Simulation summary

At the DFT (PBEsol) level, AgAuZr₂ (I4/mmm) shows an average volume per atom of 18.9 A^3/atom.

At the rev-vdW-DF2 level, 1T-HfSe2 (P-3m1) shows an average volume per atom of 24.8 A^3/atom.

At the r2SCAN+rVV10 level, Ag₂Cl₃Na (I4/mmm) shows an average volume per atom of 21.0 A^3/atom.

At the PET-OMat-S (machine-learned potential) level, Ir4Sb3AsS4 (R3) shows an average volume per atom of 18.4 A^3/atom.

At the r2SCAN meta-GGA level, Al₅Co₂Ni₂Ru (Cm) shows an average volume per atom of 12.0 A^3/atom.

According to HSE06 hybrid DFT, Ag₂LaSr₃Zn₂ (Cm) has an average volume per atom of 31.5 A^3/atom.

According to DFT (PBEsol), Ru₄ScZr₅ (P4/mmm) has an average volume per atom of 17.9 A^3/atom.

According to vdW-DF2, NP₄Sc₄Ta (Immm) has an average volume per atom of 17.7 A^3/atom.